Task: estimate the HSE06 hybrid DFT result for Pb2TeO5 (space group C2/c).
Answer: calculated energy gap 3.5 eV